Calculated properties

Within DFT-r2SCAN, the (111) surface of IrSn2 [Fm-3m] (ending in Sn over Ir) is found to have a tensile surface stress averaged over directions of 1.5 N/m.
CaAuAl4Ge2 [R-3m] was studied in DFT-r2SCAN, where its volume equals 20.3 Å³/atom.
Within DFT-r2SCAN, the (110) surface of Mg3Cr2Al18 [Fd-3m] (ending in 5 Al over 2 Al and, on the other side, ending in Mg2CrAl4 over 5 Al) is found to have a mean surface energy of 1.20 J/m² and a mean tensile surface stress averaged over directions of 1.3 N/m.
A randomly substituted solid solution of HfMn0.5Al1.5 [P6_3/mmc] was studied in DFT-r2SCAN, where its mean sizes of spin moments in atomic spheres (Hf) equals 0.11 μB and its mean sizes of spin moments in atomic spheres (Mn) equals 3.16 μB.
Within DFT-HSE06, a complex of Ti substituting for Zr and Si substituting for Zr (Ti_Zr–Si_Zr) in monoclinic ZrO2 [P2_1/c] (remark: the host may rearrange around Si_Zr–Ti_Zr(+3); the host may rearrange around Ti_Zr(+2)) is found to have a binding energy (positive if they attract) (Fermi level at the host's own trapped hole's level) of 0.39 eV.
The (111) face of double perovskite Ba2ZnMoO6 (top layer a half layer of Zn, then BaO3) was studied in DFT-r2SCAN, where its surface energy equals 0.94 J/m2.
A Ga-on-Al antisite defect (Ga_Al) in GaAlO3 [R32] (optimal growth conditions for forming the defect) was studied in r²SCAN with HSE06 band edges, where its formation energy with Fermi level at valence band top (charge 0) equals 0.16 eV.
Within DFT-r2SCAN, ZrAu3 [Pmmn] is found to have a volume of 18.3 Å³/atom.
Within r²SCAN with HSE06 band edges, a missing Zr atom (V_Zr) in Bi2ZnZrO6 [R3] (remark: further charges may be stable) is found to have a transition level above valence band (+1/0) of 1.04 eV, a transition level below conduction band (+1/0) of 3.22 eV, a transition level above valence band (0/-4) of 1.28 eV and a transition level below conduction band (0/-4) of 2.98 eV.
Within DFT-HSE06, a randomly substituted solid solution of Ca0.1Sr0.9MoO4 [I4_1/a] is found to have a calculated band gap with spin-orbit coupling of 5.20 eV and a calculated gap bowing of 0.09 eV.
Si substituting for vanadium (Si_V) in AlVO4 [I-4] was studied in DFT-HSE06 (remark: further charges may be stable), where its transition level above valence band (0/-1) equals 1.32 eV and its transition level below conduction band (0/-1) equals 3.70 eV.
Within DFT-r2SCAN, the Gd_Ta + Ta_Gd antisite pair in GdTa7O19 [P-6c2] (charge: 0) is found to have an energy to exchange two nearby atoms of 2.44 eV.
The (001) surface of BaSrNb4O12 [P4/mmm] (ending in half a plane of BaO2 over Nb2O4) was studied in DFT-r2SCAN, where its outer atoms move out from slab middle (Ba) equals 0.10 Å and its outer atoms move out from slab middle (O) equals 0.01 Å.
A complex of Be at a substitutional site and Al at a substitutional site (Be_C–Al_C) in C [Fd-3m] was studied in DFT-HSE06, where its binding energy (positive if they attract) (Al_C(0) + Be_C(+1) → Al_C–Be_C(+1)) equals 5.53 eV, its binding energy (positive if they attract) (Al_C(0) + Be_C(0) → Al_C–Be_C(0)) equals 5.07 eV and its binding energy (positive if they attract) (Al_C(-1) + Be_C(0) → Al_C–Be_C(-1)) equals 4.69 eV.
Within r²SCAN with HSE06 band edges, Al vacancy in In3AlP4 [P-43m] (in the growth that favours it most) is found to have a formation energy with Fermi level in mid gap of 2.75 eV.
Within DFT-r2SCAN, the (211) face of WAl12 [Im-3] (top layer Al, then Al, Al and Al) is found to have a work function of 4.30 eV.
The (100) face of Co13Ga3 [Amm2] (top layer Co3Ga, then 4 Co) was studied in DFT-r2SCAN, where its work function equals 4.36 eV.
Within DFT-HSE06, the (100) face of HoWB4 [Pbam] (top layer B (out of HoWB), then B, HoW (out of HoWB) and B, from the bulk band edges) (remark: 4f levels left out) is found to have an ionization energy of 4.58 eV.
Within r²SCAN+rVV10, the (101) surface of Cu2InGaTe4 [I-4] (ending in Te over In, from the bulk band edges) is found to have an ionization energy of 4.81 eV.
Within DFT-r2SCAN, a dilute As dopant in V3GeN [Cmcm] (remark: it replaces Ge; with a chemical potential of -0.23 eV for the replaced atom) is found to have a heat of solution from its element of -0.52 eV.
The (010) face of La3Ge3Cl2 [C2/m] (top layer La3Ge3Cl2, then La3Ge3Cl2) was studied in r²SCAN+rVV10, where its outer atoms move out from slab middle (La) equals -0.16 Å.
The (210) face of InAl3P4 [P-43m] (top layer a half layer of Al, then P, Al (out of InAl) and P, from the bulk band edges) was studied in DFT-HSE06, where its electron affinity equals 3.99 eV.
Interstitial Au in β-Si3N4 [P63/m] was studied in DFT-HSE06, where its zero phonon line (hole capture at charge 0) equals 3.32 eV, its relaxation energy (hole capture at charge 0) equals 0.85 eV, its mean phonon energy (hole capture at charge 0) equals 73 meV, its lower bound on the Huang Rhys factor (hole capture at charge 0) equals 11.7, its classical barrier to nonradiative capture (hole capture at charge 0) equals 1.79 eV and its emission peak if radiative (hole capture at charge 0) equals 2.47 eV.
A complex of Fe substituting for Ga and F substituting for O (Fe_Ga–F_O) in β-Ga2O3 was studied in DFT-HSE06, where its binding energy (positive if they attract) (F_O(+1) + Fe_Ga(+1) → F_O–Fe_Ga(+2)) equals -0.31 eV, its binding energy (positive if they attract) (F_O(+1) + Fe_Ga(0) → F_O–Fe_Ga(+1)) equals 0.01 eV and its binding energy (positive if they attract) (F_O(+1) + Fe_Ga(-1) → F_O–Fe_Ga(0)) equals 0.75 eV.